First-principles data

When diffusion of the pair of substitutional Ti and a vacancy on Al sites along the Σ5 (310)[001] symmetric tilt grain boundary in CsCl-type IrAl is calculated with PBEsol (remark: not checked against measurements), the defect segregation energy, E_seg, from the IrAl bulk to the boundary (negative for attraction) is -0.37 eV.